Simulation summary

crystal	space group	case	method	remark	result
Ga1 Mg6 Zn1	Amm2, no. 38	In replacing Ga, 1 out of 8	HISS	-	electronic DOS in a window of about ±0.4 eV centered on the Fermi energy 0.323 states/eV per atom
Cu1 Pt2 (001) surface	Pnma, no. 62	thickness t = 4.1 Å	DFT-PBEsol	-	electronic DOS in a window of about ±0.2 eV centered on the Fermi energy 1.377 states/eV per atom
ordered SnS0.5Se1.5	P-1, no. 2	-	PET-OMat-S+D3(BJ) (machine-learned potential)	-	shear modulus (VRH average) 24.15 GPa; Young's modulus E in the Hill approximation 59.79 GPa; ν_H 0.238
Al5 Co1 Pd4 (110) surface	P4/mmm, no. 123	thickness t = 6.3 Å	HISS	doubtful: it includes the strain energy of another functional's geometry	surface energy γ 1.5 J m-2
Cs6 F2 O8 S1 Te1	F-43m, no. 216	-	SevenNet-l3i5 (machine-learned potential)	-	E_f -1.9 eV atom⁻¹
ZrPdGe	P21/m	(010) surface, 5.9 Å film	DFT-r2SCAN	-	surface energy γ 2.1 J m-2
Sc3Ni4Ge4	Immm	neutral Sc vacancy (6-fold site), 33-atom cell	DFT-r2SCAN	doubtful: the average over energy may be far from the value at the Fermi level itself, and can even change the other way	electronic DOS in a window of about ±0.4 eV centered on the Fermi energy 0.510 states/eV per atom
Al1 Cr1 Ga2 O6	R3, no. 146	neutral Ga vacancy (site 2 of 2), 40 atoms per supercell, pure elements as reference	DFT-HSE06	doubtful: it includes the strain energy of another functional's geometry	energy of formation 7.9 eV